First-principles data

According to r2SCAN on HSE06 geometries, the (B(N) + C(N)) complex in h-BN in P6_3/mmc (at the measured lattice, charge 0, spin 1/2, about C1 symmetry, nucleus: B with 1 N at 1.38 Å, 1 C at 1.50 Å and 1 B at 1.59 Å, 1.59 Å from the atom with the most spin) (remark: in a test radical the isotropic part was over 25% off the all-electron value) has an a_iso(¹¹B) of 19.5 MHz and a ¹¹B anisotropic hyperfine constant b (A∥ = a + 2b) of 10.5 MHz.
At the PBEsol on HSE06 geometries level, the (B(Al) + V(N)) complex in wurtzite AlN in P6_3mc (charge +2, spin 1/2, about Cs symmetry, nucleus: B with 3 N at 1.52 to 1.53 Å, part of the defect, 3.68 Å from the atom with the most spin) shows an a_iso(¹¹B) of -0.29 MHz, a ¹¹B anisotropic hyperfine constant b (A∥ = a + 2b) of 0.95 MHz, a C_Q(¹¹B) of 3.37 MHz and a ∫(ρ↑ − ρ↓) dV over the atom's Voronoi cell of 0.040 electrons.